First-principles data

When U2HgO7 in C2/m (gap: HSE06, wavelength: 589, thickness: 500) is calculated with an independent-particle absorption spectrum with spin-orbit coupling (PBE, with HSE06's shift), the Abbe number with spin-orbit coupling is 8.8.